DFT results

formula; case; theory; remark; result
P replacing Si at the Σ11 (113)[11̄0] STGB in fluorite-structure NiSi₂; solute coverage of one atom per 0.72 nm²; r²SCAN; not checked against measurements; segregation energy from a substitutional site in bulk NiSi2 (negative if bound) (most stable site) -0.69 eV
Si substituting for Ni at the metastable form of the coincidence interface of Si-terminated NiSi2(111) with N-terminated TiN(111); substituting for Ni 2.3 Å from the interface plane, one antisite atom per 0.88 nm², matched at 7:12 surface cells, rotated by 10.9°, TiN strained by -2.8% and -2.8%; r²SCAN; "not checked against measurements; an idealized interface, with no sites tried inside the TiN; the clean interface may be only metastable"; segregation energy from a substitutional site in bulk NiSi2 (negative if bound) -1.04 eV